First-principles data

formula	case	theory	remark	Ni 2p3/2 core-level binding energy (CLBE, Fermi-level reference, aligned to one measured peak) [eV]
bare (111)-oriented nickel surface	surface Ni atom (bonded to 9 Ni, and to O and C of the adsorbate; 0.1 Å above the adsorbate-free surface's top heavy atom; one of 2 alike) beside reacted Mo(CO)6 (split into C5MoO5 (on Ni) and CO (on Ni)), coverage 1.20 × 10¹⁴ cm⁻²	PBEsol ΔSCF on r2SCAN+rVV10 geometries	its lab check passed, but had no case like this; its calibration, in a metal, may not carry over; other products may be lower; about the mean of a spin-split line	851.87